DFT results

Q: What does r2SCAN on HSE06 geometries give for substitutional nitrogen on the oxygen site next to substitutional nitrogen on the oxygen site (N_{O}–N_{O}) in anatase (titania) (charge +1, spin 1/2, about Cs symmetry, nucleus: Ti with 4 O at 1.84 to 1.93 Å and 2 N at 1.90 to 2.23 Å, 2.23 Å from the atom with the most spin) (remark: not checked against measurements; this charge is never the stable one)?
A: The ⁴⁷Ti quadrupolar coupling constant is 6.71 MHz.